Calculated properties

Li2Mg2Hf3N6 (C2/m) | HSE06 hybrid DFT | theoretical Eg: 2.8 eV
BaH2S4 (P21), (100) surface | HSE06, as a correction to r²SCAN+rVV10 (remark: about 0.6 eV more on a face of like energy) | HSE06 ionisation potential (IP) for the lowest-energy facet: 5.14 eV | electron affinity χ calculated with HSE06: 2.68 eV
Ti₃Al₇ (P-4m2) | r2SCAN meta-GGA | average volume per atom: 16 Å³/atom
MnUO₄ (Imma) | r²SCAN+U | total magnetic moment per atom: 0.8 μ_B/atom
LiSr7Cu24O32 (Cmm2) | r²SCAN+U | theoretical Eg: 0.0 eV
Y13N15 (P4/mmm) | r2SCAN meta-GGA | average volume per atom: 15 Å³/atom
AgCd₂InSe₄ (I-42m) | r2SCAN meta-GGA | elastic shear modulus: 14 GPa | Young's modulus (Y): 39 GPa
HfI₂Cl₂ (P2/c), sulfur substituting for chlorine | the study of a defect (r²SCAN+rVV10, against HSE06's band edges) | ΔEf of the defect at midgap under optimal growth conditions for its formation: 1.54 eV